DFT results

amorphous InGaZnO4 of low density (4.75 g/cm³), In atom (bonded to 5 O; to 6 O without the defect; 2.42 Å from the defect) at an O vacancy (charge 0; the missing O was bonded to 3 In; nearest metals In at 1.9 Å, In at 2.1 Å, In at 2.4 Å, Ga at 3.3 Å and Ga at 3.6 Å) | HSE06 on r²SCAN geometries (remark: such values missed their lab check, which had only other elements; a learned potential made the glass) | quadrupole coupling C_Q of ¹¹⁵In 215 MHz